Q: What does DFT (PBEsol) give for the band of the O-H stretch of weakly hydrogen-bonded OH bonded to Si (2 modes per cell) at the reacting site before the step O-H* + SiMe2(NMe2)2 → O-SiMe2(NMe2)* + HNMe2 on (101) surface of α-cristobalite SiO2 with 4.9 Q³ silanols/nm² (1.6 nm² surface cell) (remark: such values missed their lab check in r2SCAN+rVV10)?
A: The intensity-weighted ⟨ν̃_harm⟩ is 3492 cm^-1.

Task: estimate the DFT (PBEsol) result for the band of the symmetric Si-H stretch of SiH2 bonded to Cl and Si (one mode per cell) at the reacting site after the step SiH2Cl2(g) → SiH2Cl* + Cl* (at the two atoms of one dimer (bare Si and bare Si)) on otherwise H-passivated Si(001)-(2×1) surface (2.4 nm² surface cell) (remark: the product may have lower forms).
Answer: harmonic frequency ω 2130 cm^-1